Task: estimate the vdW-DF-cx result for Mg4AsPN6 (Cm) (remark: doubtful: it includes the strain energy of another functional's geometry).
Answer: energy of mixing from Mg2PN3 and Mg2AsN3 in the Cmc21 structure 6.846 meV/atom